Computed values

## RuFe, film, in (110) orientation,, about 8 Å thick, with Ni for the outermost Ru
PBE+rVV10L results
WF: 4.69 eV

## rhombohedral AlGaMgO4(11-20) (space group #160), 4.8 Å film
DFT-PBE results
valence band maximum below the vacuum level: 6.44 eV

## alpha-GeSe (space group Pnma), sheet, 1 layer
RPBE results
remark: doubtful
m_e*: 0.19 m0

## Ba2HgZnO4 (space group P4/mmm), neutral Hg vacancy, under +2% of biaxial strain in the (001) plane (on the ordered crystal's own axes), 32-atom cell
DFT-PBE results
mean outward displacement of first-shell atoms from the defect site: 0.452 Å
maximum change in position of a host atom: 0.452 Å